DFT results

Q: What does r²SCAN+rVV10 give for TiS<sub>3</sub> in P2<sub>1</sub>/m, No. 11?
A: The exfoliation energy normalised by in-plane area is 21.9 meV/Å^2, the exfoliation energy E<sub>exf</sub> is 47 meV per atom, the monolayer IP is 5.59 eV, the monolayer EA is 5.07 eV and the single-layer thickness (outermost atoms, center to center) is 5.67 Å.

Q: What does r²SCAN+rVV10 give for PbSnI<sub>4</sub> in C2/m, No. 12?
A: The exfoliation energy normalised by in-plane area is 11.7 meV/Å^2, the exfoliation energy E<sub>exf</sub> is 69 meV per atom and the monolayer IP is 6.14 eV.

Task: estimate the r²SCAN+rVV10 result for CaSnS<sub>2</sub>F in P4/nmm, No. 129.
Answer: exfoliation energy normalised by in-plane area 27.2 meV/Å^2, exfoliation energy E<sub>exf</sub> 39 meV per atom, N(E<sub>F</sub>) of the monolayer 0.11 per eV per atom, monolayer WF 5.16 eV and single-layer thickness (outermost atoms, center to center) 11.23 Å

Q: What does r²SCAN+rVV10 give for Ge2Se3 in R-3m?
A: The exfoliation energy normalised by in-plane area is 20.7 meV/Å^2, the exfoliation energy E<sub>exf</sub> is 50 meV per atom, the exfoliation energy E<sub>exf</sub> referenced to a more stable stacking sequence is 22.9 meV/Å^2, the N(E<sub>F</sub>) of the monolayer is 0.45 per eV per atom and the monolayer WF is 5.15 eV.

Q: What does r²SCAN+rVV10 give for Ta<sub>2</sub>RhTe<sub>6</sub> in C2/m, No. 12?
A: The exfoliation energy normalised by in-plane area is 30.4 meV/Å^2, the exfoliation energy E<sub>exf</sub> is 124 meV per atom, the exfoliation energy E<sub>exf</sub> referenced to a more stable stacking sequence is 30.7 meV/Å^2, the N(E<sub>F</sub>) of the monolayer is 0.60 per eV per atom and the monolayer WF is 5.07 eV.

Task: estimate the r²SCAN+rVV10 result for MnGaSe<sub>3</sub> in Cmc2<sub>1</sub>, No. 36.
Answer: exfoliation energy normalised by in-plane area 18.9 meV/Å^2, exfoliation energy E<sub>exf</sub> 44 meV per atom, N(E<sub>F</sub>) of the monolayer 0.19 per eV per atom and VB–CB overlap (monolayer) 0.33 eV

Task: estimate the r²SCAN+rVV10 result for CmTeI in Pmmn, No. 59.
Answer: exfoliation energy normalised by in-plane area 13.5 meV/Å^2, exfoliation energy E<sub>exf</sub> 62 meV per atom and monolayer IP 6.01 eV

Task: estimate the r²SCAN+rVV10 result for C<sub>20</sub>H<sub>12</sub>FeN<sub>8</sub>Pt in P-1, No. 2.
Answer: exfoliation energy normalised by in-plane area 35.0 meV/Å^2, exfoliation energy E<sub>exf</sub> 42 meV per atom, monolayer IP 3.30 eV and monolayer EA 1.92 eV

Q: What does r²SCAN+rVV10 give for Ta<sub>2</sub>NiSe<sub>6</sub> in C2/m, No. 12?
A: The exfoliation energy normalised by in-plane area is 21.3 meV/Å^2, the exfoliation energy E<sub>exf</sub> is 75 meV per atom, the N(E<sub>F</sub>) of the monolayer is 0.18 per eV per atom, the VB–CB overlap (monolayer) is 0.49 eV and the monolayer WF is 5.28 eV.

Q: What does r²SCAN+rVV10 give for C<sub>6</sub>H<sub>6</sub>BrCuNO<sub>4</sub> in P2<sub>1</sub>/c, No. 14?
A: The exfoliation energy normalised by in-plane area is 25.9 meV/Å^2, the exfoliation energy E<sub>exf</sub> is 31 meV per atom, the monolayer IP is 3.95 eV, the monolayer EA is 2.71 eV and the monolayer total magnetic moment is 1 μB per formula unit.

Task: estimate the r²SCAN+rVV10 result for WP<sub>4</sub>O<sub>13</sub> in P-1, No. 2.
Answer: exfoliation energy normalised by in-plane area 22.5 meV/Å^2, exfoliation energy E<sub>exf</sub> 49 meV per atom and monolayer IP 9.76 eV

Q: What does r²SCAN+rVV10 give for TaMoTe<sub>4</sub> in Pmn2<sub>1</sub>, No. 31?
A: The exfoliation energy normalised by in-plane area is 24.8 meV/Å^2, the exfoliation energy E<sub>exf</sub> is 95 meV per atom, the exfoliation energy without layer relaxation is 29.8 meV/Å^2, the N(E<sub>F</sub>) of the monolayer is 0.28 per eV per atom and the monolayer WF is 5.00 eV.

Task: estimate the r²SCAN+rVV10 result for Sc<sub>2</sub>CF<sub>2</sub> in R-3m, No. 166.
Answer: exfoliation energy normalised by in-plane area 17.1 meV/Å^2, exfoliation energy E<sub>exf</sub> 31 meV per atom, exfoliation energy E<sub>exf</sub> referenced to a more stable stacking sequence 26.7 meV/Å^2 and monolayer IP 4.98 eV

Q: What does r²SCAN+rVV10 give for Ti<sub>4</sub>CTe<sub>5</sub> in C2/m, No. 12?
A: The exfoliation energy normalised by in-plane area is 28.3 meV/Å^2, the exfoliation energy E<sub>exf</sub> is 75 meV per atom, the N(E<sub>F</sub>) of the monolayer is 0.47 per eV per atom, the monolayer WF is 4.65 eV and the single-layer thickness (outermost atoms, center to center) is 5.51 Å.

Q: What does r²SCAN+rVV10 give for ThP<sub>2</sub>O<sub>6</sub>F<sub>2</sub> in P-3m1, No. 164?
A: The exfoliation energy normalised by in-plane area is 18.6 meV/Å^2, the exfoliation energy E<sub>exf</sub> is 51 meV per atom, the monolayer IP is 8.30 eV and the monolayer EA is 2.41 eV.

Q: What does r²SCAN+rVV10 give for AgNb<sub>2</sub>Se<sub>4</sub> in P3m1, No. 156?
A: The exfoliation energy normalised by in-plane area is 25.7 meV/Å^2, the exfoliation energy E<sub>exf</sub> is 39 meV per atom, the exfoliation energy E<sub>exf</sub> referenced to a more stable stacking sequence is 27.9 meV/Å^2, the N(E<sub>F</sub>) of the monolayer is 0.44 per eV per atom and the ΔV<sub>vac</sub> across the monolayer is 0.01 eV.